Simulation summary

formula; symmetry; method; result
CrSO4·3H2O; Cc; r2SCAN+U; "shear modulus G 17.4 GPa; Young modulus 45.8 GPa; Poisson ratio 0.32; crystal density 2.41 g/cm³; bulk modulus B 39.4 GPa; universal anisotropy index (5G_V/GR + KV/KR − 6) 1.0"
Ba2Pd3Ga5; Ibam; DFT (r2SCAN); heat of formation -0.65 eV atom⁻¹
Cs2CrO4; Pnma; DFT (r2SCAN); "C44 11.1 GPa; C55 13.1 GPa; C66 11.8 GPa"
Pd4Pt4Ag; I4/mmm; DFT (r2SCAN); "reflectance at a wavelength of 450 nm 68 %; reflectance at a wavelength of 550 nm 72 %; reflectance at a wavelength of 633 nm 75 %; reflectance at a wavelength of 650 nm 76 %"